First-principles data

an excess oxygen atom in a-ZrB$_2$ (mean over cells) was studied in r2SCAN (remark: not checked against measurements; a most stable site has a host atom moved to another place, and a lower one may have been missed; a cell of the glass isn't fully settled; a learned potential made the glass), where its zero-point correction to the solution energy at the most stable site (from triplet O2 gas) equals 0.04 eV.